DFT results

HSE06 hybrid DFT run on 4H-SiC in P63mc, Rh on Si's site, 4H polytype, charge -1, spin 1, on the hexagonal site of Si, about Cs symmetry, nucleus: C with 4 Si at 1.87 to 1.89 Å, 4.77 Å from the atom with the most spin, mean of 4 alike (remark: the ground state is unsure) finished: isotropic ¹³C hyperfine coupling a = 7.12 MHz, axial ¹³C hyperfine coupling b (A∥ = a + 2b) = 0.85 MHz, net spin on the atom (in its Voronoi cell) = 0.016 electrons, net s spin on the atom (in its PAW sphere) = 0.002 electrons, net p spin on the atom (in its PAW sphere) = 0.008 electrons